First-principles data

Formula  Space group  Theory  Calculated band gap [eV]
Rb3TeF  Pm-3m  HSE06  3.1
Cs2Zn2F7  Cmmm  HSE06  0.0